Calculated properties

Within GGA-PBEsol, a single Ru self-diffusion hop by the vacancy mechanism in ruthenium (P6$_3$/mmc) (jump vector (0.33, 0.67, 0.5) in fractional coordinates, jump length 2.64 Å) (remark: not checked against measurements) is found to have a forward hop barrier of 2.44 eV.